Calculated properties

ReAg2Cl6 (R-3, No. 148) | HSE06@PBE (remark: not the ground state) | max. atomic spin moment m_s 2.166 Bohr magnetons
L12 NbRu3, (001) biaxial strain, ε = -0.8% | PBEsol | lowest zone-center optical phonon frequency (negative if imaginary) 145.3 cm-1
LiYS2 (R-3m, No. 166) | PBEsol | second-order elastic constant C33 77.51 GPa | second-order elastic constant C44 24.46 GPa | VRH Poisson's ratio 0.242 | longitudinal wave speed c_L in a polycrystal 5.327 km s⁻¹ | shear sound speed (polycrystalline) 3.107 km s⁻¹ | elastic Debye temperature θ_D 380.5 K
Hf3Si3N8 (P-6, No. 174) | HSE06@PBE | calculated energy gap 3.56 eV
KBiO2 (R-3m) | BLYP | average electron effective mass 0.34 mₑ
In4Sb3As (P-43m, No. 215) | PET-MAD-S 1.6 (machine-learned potential) | K_0 46 GPa
MnBi2S2Te2, sheet | PBEsol | max. atomic spin moment m_s 4.257 Bohr magnetons
AlB2N3 (P3m1, No. 156), 4 GPa | MS2 | N(E) within ~0.4 eV of E_F 0.277 states/eV per atom
γ′-Ni2Fe2N | SevenNet-0 (machine-learned potential) | average volume per atom 10.9 A^3/atom
NbVW2Ge4Si4 (Pmmm, No. 47) | PBE | maximum first-shell W–neighbour separation r_max 2.783 Å
SnMgS2 (P4mm, No. 99) | HSE06@PBE | calculated smallest direct gap 1.806 eV
titanium dioxide (P42/nmc, No. 137), 16 GPa | PBEsol+U | directional harmonic mean hole mass ⟨1/m_h*⟩⁻¹ 1.087 mₑ; vs experiment: TiO2 (anatase, I41/amd) at ambient pressure: hole mass = 0.8 m_e (298 K)
In2AuSb3 (Imm2), on the lattice of In2GaSb3 | PBEsol | N(E) within ~0.2 eV of E_F 0.524 states/eV per atom
TlNa2AgO2 (I4mm, No. 107) | r2SCAN+D4 | average electron effective mass 0.72 mₑ
Al4P2AsSb (Pm, No. 6) | PET-OMat-S+D3(BJ) (machine-learned potential) | VRH shear modulus G 35.54 GPa | Young's modulus (Voigt–Reuss–Hill average) 91.62 GPa | VRH Poisson's ratio 0.289 | empirically estimated Vickers hardness 5.366 GPa | longitudinal wave speed c_L in a polycrystal 6.006 km s⁻¹ | shear sound speed (polycrystalline) 3.272 km s⁻¹
TaNb2P3 (P-6m2) | PET-OMAD-S (machine-learned potential) | K_0 182 GPa
Na3SrYSe4 (P-43m, No. 215) | PBE | average electron effective mass 0.35 mₑ
Sn3SiO8 (Cmmm, No. 65), ε_[001] = +3%, uniaxial | rigid-ion Morse (force field) | total energy per atom referenced to zero strain 10.89 meV/atom | σ (uniaxial, tension positive) 10.38 GPa
cubic sodium tantalate | HSE06 | calculated energy gap 3.60 eV; vs experiment: NaTaO3 (perovskite): band gap = 4.0 eV (approximate value)
Si2CN4 (Aea2, No. 41), (001) biaxial strain, ε = +1.2% | HSE06@PBE | calculated smallest direct gap 5.786 eV
As3InS3Se3 (R3m, No. 160) | LDA (remark: doubtful: the gap is so narrow that the bands may be inverted) | average electron effective mass 0.21 mₑ
LiTiO3 (P4mm) | r2SCAN | E_f -2.44 eV per atom
wurtzite aluminum phosphide (P63mc, No. 186) | LAK | calculated smallest direct gap 3.278 eV; vs experiment: AlP (F-43m): smallest direct gap = 3.6 eV (298 K, at zone centre)
Sc2InN3 (P-3m1, No. 164) | LDA | E_f -1.58 eV per atom
InGaTe2 (I222), -1% biaxial strain in the (010) plane | PBE | total energy per atom referenced to zero strain 1.022 meV/atom | mean in-plane stress σ_∥ (positive = tensile) -0.466 GPa
TiMo (R-3m, No. 166) | r2SCAN+rVV10 (remark: doubtful: it includes the strain energy of another functional's geometry) | E_f 0.21 eV per atom
Be4TeO7 (F-43m, No. 216), (111) biaxial strain, ε = -1.5% | HSE06@PBE | calculated smallest direct gap 3.457 eV
Cs3SbAsI9 (P3m1, No. 156) | PBE+D3(BJ) | calculated energy gap 1.37 eV
GeSiO4 (P-6m2, No. 187) | r2SCAN | average volume per atom 18.7 A^3/atom
TaNbVN3 (P3m1, No. 156) | PBEsol | N(E) within ~0.4 eV of E_F 0.148 states/eV per atom
VCuO2 (P63/mmc, No. 194), 3 GPa | PBE | N(E) within ~0.2 eV of E_F 0.640 states/eV per atom | spin polarisation in the vicinity of the Fermi level 95.87 % | max. atomic spin moment m_s 1.746 Bohr magnetons
CdHg4S5 (I-4m2) | PET-OMat-S (machine-learned potential) | K_0 49 GPa